Computed values

Q: What does PBEsol+D3(BJ) give for a Vac_Si× center in Zn₂GeSiN₄ (I4̄2m, tetragonal) (40 atoms per supercell, pure elements as reference) (remark: doubtful: it includes the strain energy of another functional's geometry)?
A: The defect formation energy is 11.60 eV.

Task: estimate the PBEsol result for a Vac_Sr× center (site 2 of 3) in Sr₃Mn₂FeO₉ (P3m1, trigonal) (45 atoms per supercell, pure elements as reference).
Answer: defect formation energy 7.73 eV

Task: estimate the PBEsol result for a neutral B interstitial in CaLaAuGe (F-43m) (32-atom cell, from the pure elements).
Answer: defect formation energy 1.72 eV

Task: estimate the SevenNet-l3i5 (machine-learned potential) result for a neutral Mo vacancy in ScMo2Al4 (I4/mmm) (28-atom cell, from the pure elements).
Answer: defect formation energy 1.54 eV

Q: What does mBEEF give for a neutral Ge-on-Al antisite in Co2Al2Ge (P-3m1) (30-atom cell, from the pure elements) (remark: doubtful: it includes the strain energy of another functional's geometry)?
A: The defect formation energy is 0.30 eV.

Task: estimate the r²SCAN+SOC result for a Vac_In× center (next to 3 Ag, 3 Au, 3 In and 2 Ni) in NiAuAgIn₂ (P3m1, trigonal) (30 atoms per supercell, pure elements as reference) (remark: doubtful: it includes the strain energy of another functional's geometry).
Answer: defect formation energy 1.21 eV

Q: What does r²SCAN give for an Al_In× center in Mg₉In₂Al (P4/mmm, tetragonal) (48 atoms per supercell, pure elements as reference)?
A: The defect formation energy is 0.51 eV.

Task: estimate the PBEsol result for a Vac_O× center (site 2 of 3) in LiBa₅Nb₄O₁₅ (R3̄m, rhombohedral) (25 atoms per supercell, pure elements as reference).
Answer: defect formation energy 5.48 eV

Q: What does PBEsol give for a Pᵢ× center in In₇GaP₄As₄ (R3m, rhombohedral) (48 atoms per supercell, pure elements as reference)?
A: The defect formation energy is 2.30 eV.

Task: estimate the PBEsol result for a neutral Mo vacancy (site 2 of 2) in MoRuRhCo (Pm) (32-atom cell, from the pure elements) (remark: doubtful: the cells may be in different spin or electronic states, so their differences needn't come from the stated change).
Answer: defect formation energy 3.62 eV

Q: What does HSE06 give for a neutral Hf vacancy (site 2 of 2) in Hf4MoC5 (R-3m) (30-atom cell, from the pure elements) (remark: doubtful: it includes the strain energy of another functional's geometry)?
A: The defect formation energy is 10.57 eV.

Task: estimate the SCAN+rVV10 result for a Vac_Ru× center in Zr₂RuGa₈ (P4/mmm, tetragonal) (44 atoms per supercell, pure elements as reference) (remark: doubtful: it includes the strain energy of another functional's geometry).
Answer: defect formation energy 1.73 eV